Simulation summary

B2GP-PLYP-D3(BJ)//ωB97X-D3(BJ) predicts that the electron-impact fragmentation of IrH2F gas into the cation IrHF⁺ and the atomic anion H⁻ (remark: not checked against measurements) has a thermochemical threshold at 0 K of 12.02 eV.

PBE0-D3(BJ)//ωB97X-D3(BJ) predicts that the gas-phase dissociative ionization e⁻ + (CF3)2CHOH → CF3CH(O)CF3 + H⁺ + 2 e⁻ (parent molecule: hexafluoroisopropanol) has a thermochemical threshold at 0 K of 18.10 eV.

B2GP-PLYP-D3(BJ)//ωB97X-D3(BJ) gives the appearance of Br⁺ from gaseous CClBrI2 under electron impact (co-products: CClI2 + 2 e⁻) (remark: this method's mean absolute error is over its lab check's limit) a thermochemical threshold at 0 K of 13.87 eV.

PBE0-D3(BJ)//ωB97X-D3(BJ) predicts that the electron-impact fragmentation of C2H5Cl gas into the cation CH3CHCl⁺ and the atomic anion H⁻ (parent molecule: chloroethane) (remark: not checked against measurements) has a thermochemical threshold at 0 K of 11.23 eV.

PBE0-D3(BJ)//ωB97X-D3(BJ) predicts that the reaction WH2F4(g) + e⁻ → WHF4⁺(g) + H(g) + 2e⁻ (remark: not checked against measurements) has a thermochemical threshold at 0 K of 10.94 eV.

PBE0-D3(BJ)//ωB97X-D3(BJ) predicts that the gas-phase dissociative ionization e⁻ + Zn(iPr)2 → Zn(iPr) + iPr⁺ + 2 e⁻ (remark: not checked against measurements) has a thermochemical threshold at 0 K of 9.73 eV.

B2GP-PLYP-D3(BJ)//ωB97X-D3(BJ) predicts that the appearance of Br⁺ from gaseous GeBrI under electron impact (co-products: GeI + 2 e⁻) (remark: not checked against measurements) has a thermochemical threshold at 0 K of 15.03 eV.

r2SCAN-D4//ωB97X-D3(BJ) predicts that the gas-phase dissociative ionization e⁻ + SiFClI → SiFCl⁺ + I + 2 e⁻ (remark: not checked against measurements) has a thermochemical threshold at 0 K of 11.44 eV.

ωB97M-V//ωB97X-D3(BJ) predicts that SnO(g) + e⁻ → Sn⁻(g) + O(g) (remark: not checked against measurements) has a thermochemical threshold at 0 K of 4.13 eV.

PBE0-D3(BJ)//ωB97X-D3(BJ) predicts that F atom elimination from AsF2Cl upon gas-phase electron capture to leave the AsFCl⁻ anion (remark: not checked against measurements) has a thermochemical threshold at 0 K of 3.22 eV.

r2SCAN-D4//ωB97X-D3(BJ) predicts that the gas-phase ion-pair formation e⁻ + AlMe(OSiMe3) → AlMe⁺ + OSiMe3⁻ + e⁻ (remark: not checked against measurements) has a thermochemical threshold at 0 K of 9.14 eV.

B2GP-PLYP-D3(BJ)//ωB97X-D3(BJ) gives the gas-phase ion-pair formation e⁻ + SeMe(CF3) → Se(CF3)⁻ + CH3⁺ + e⁻ (remark: not checked against measurements) a thermochemical threshold at 0 K of 9.62 eV.

PBE0-D3(BJ)//ωB97X-D3(BJ) gives the gas-phase dissociative ionization e⁻ + InHI2 → InHI⁺ + I + 2 e⁻ (remark: not checked against measurements) a thermochemical threshold at 0 K of 9.87 eV.

CCSD(T)//ωB97X-D3(BJ) predicts that the gas-phase dissociative electron attachment e⁻ + tBuCHO → tBu⁻ + HCO (parent molecule: 2,2-dimethylpropanal) (remark: not checked against measurements) has a thermochemical threshold at 0 K of 3.47 eV.

r2SCAN-D4//ωB97X-D3(BJ) predicts that H atom elimination from SnH3(CF3) upon gas-phase electron capture to leave the SnH2(CF3)⁻ anion (remark: not checked against measurements) has a thermochemical threshold at 0 K of 0.55 eV.

PBE0-D3(BJ)//ωB97X-D3(BJ) predicts that O atom elimination from OsOCl4 upon gas-phase electron capture to leave the OsCl4⁻ anion (remark: not checked against measurements) has a thermochemical threshold at 0 K of 0.60 eV.

B2GP-PLYP-D3(BJ)//ωB97X-D3(BJ) gives the gas-phase dissociative electron attachment e⁻ + SnMe2(OH) → SnMe2 + OH⁻ (remark: not checked against measurements) a thermochemical threshold at 0 K of 1.05 eV.

PBE0-D3(BJ)//ωB97X-D3(BJ) predicts that H atom elimination from HfH3Cl upon gas-phase electron capture to leave the HfH2Cl⁻ anion (remark: not checked against measurements) has a thermochemical threshold at 0 K of 2.46 eV.

PBE0-D3(BJ)//ωB97X-D3(BJ) predicts that the polar dissociation of an isolated Mo(OH)2 molecule to Mo(OH)⁺ and OH⁻ by electron impact (remark: not checked against measurements) has a thermochemical threshold at 0 K of 10.15 eV.

PBE0-D3(BJ)//ωB97X-D3(BJ) predicts that neutral loss of NH2 on electron ionization of gaseous IrF2(NH2) (products: IrF2⁺ + NH2 + 2 e⁻) (remark: not checked against measurements) has a thermochemical threshold at 0 K of 13.09 eV.

r2SCAN-D4//ωB97X-D3(BJ) predicts that the gas-phase dissociative ionization e⁻ + RuBr2(CO)4 → RuBr(CO)4⁺ + Br + 2 e⁻ (remark: not checked against measurements) has a thermochemical threshold at 0 K of 10.32 eV.

r2SCAN-D4//ωB97X-D3(BJ) predicts that the gas-phase dissociative ionization e⁻ + GeH3F → GeH2F⁺ + H + 2 e⁻ (remark: not checked against measurements) has a thermochemical threshold at 0 K of 11.84 eV.

B2GP-PLYP-D3(BJ)//ωB97X-D3(BJ) gives the gas-phase ion-pair formation e⁻ + AlMe2(OSiMe3) → AlMe(OSiMe3)⁺ (rearranged) + CH3⁻ + e⁻ (remark: not checked against measurements) a thermochemical threshold at 0 K of 9.71 eV.

CCSD(T)//ωB97X-D3(BJ) gives the AsBr + Cl⁻ channel of DEA to gaseous AsClBr (remark: not checked against measurements) a thermochemical threshold at 0 K of -0.49 eV.

ωB97M-V//ωB97X-D3(BJ) gives the gas-phase dissociative electron attachment e⁻ + GeH3(NEtMe) → GeH3 + NEtMe⁻ (remark: not checked against measurements) a thermochemical threshold at 0 K of 2.37 eV.

PBE0-D3(BJ)//ωB97X-D3(BJ) gives the gas-phase dissociative ionization e⁻ + GaCl2(AsH3) → GaCl2⁺ + AsH3 + 2 e⁻ (remark: not checked against measurements) a thermochemical threshold at 0 K of 8.58 eV.

ωB97M-V//ωB97X-D3(BJ) predicts that the gas-phase dissociative ionization e⁻ + InCl(OtBu) → In(OtBu)⁺ + Cl + 2 e⁻ (remark: not checked against measurements) has a thermochemical threshold at 0 K of 10.21 eV.

B2GP-PLYP-D3(BJ)//ωB97X-D3(BJ) predicts that the gas-phase dissociative electron attachment e⁻ + HfCl(NH2)3 → Hf(NH2)3⁻ + Cl (remark: not checked against measurements) has a thermochemical threshold at 0 K of 5.23 eV.

ωB97M-V//ωB97X-D3(BJ) gives the gas-phase dissociative electron attachment e⁻ + Si(OH)(OEt) → Si(OH)⁻ + OEt (remark: not checked against measurements; a structure keeps a stray imaginary mode) a thermochemical threshold at 0 K of 4.49 eV.

ωB97M-V//ωB97X-D3(BJ) predicts that the gas-phase ion-pair formation e⁻ + CoCp(C2H4)2 → CoCp(C2H4)⁻ + C2H4⁺ + e⁻ (remark: not checked against measurements; the double hybrid and the other functionals disagree) has a thermochemical threshold at 0 K of 10.15 eV.

CCSD(T)//ωB97X-D3(BJ) gives the gas-phase ion-pair formation e⁻ + ReBr3 → ReBr2⁺ + Br⁻ + e⁻ (remark: not checked against measurements) a thermochemical threshold at 0 K of 8.11 eV.

r2SCAN-D4//ωB97X-D3(BJ) gives the gas-phase dissociative ionization e⁻ + SiF3(NEt2) → SiF3 + NEt2⁺ (rearranged) + 2 e⁻ (remark: not checked against measurements) a thermochemical threshold at 0 K of 9.41 eV.